DFT results

4H-SiC, oxygen–sulfur defect pair (O_i–S_C), 4H polytype, charge +1, spin 1/2, on the quasi-cubic site of C, about C1 symmetry, nucleus: Si with 1 O at 1.78 Å and 4 C at 1.90 to 1.95 Å, 1.9 Å from the atom with the most spin
functional: PBEsol on HSE06 geometries
remark: this charge is never the stable one; the isotropic part lacks core polarization
²⁹Si a_iso: 15.9 MHz
A_dip(²⁹Si) (A∥ = A_iso + 2A_dip): -0.67 MHz